Simulation summary

We ran r²SCAN on a Ga vacancy near the interface of HfO2 on GaAs(110) (3.3 Å into the GaAs from interface 2, the lower (110) face of GaAs against HfO2, at a site bonded to 4 As) (remark: one site in one model; a metastable level in HSE06; the defect moves or rebonds away from this site; the same calculation in HSE06 missed its lab check) and found that its Fermi level position above the GaAs VBM where the stable charge state changes between +1 and 0 is 0.48 eV.